First-principles data

crystal; symmetry; system; experiment; functional; theoretical bandgap energy [eV]
4H-SiC; -; -; band gap 3.26 eV (4H, 300 K); HSE06; 3.2
Sn2LaKO6; Fm-3m; -; -; PBEsol+D3; 1.0
AlGaInN3; Cc; ε_[010] = -0.8%, uniaxial; -; PBE0; 3.4
Hg6Si2O7; -; nanosheet, uniaxial ε = -2.4% along the shortest lattice translation; -; LDA; 2.1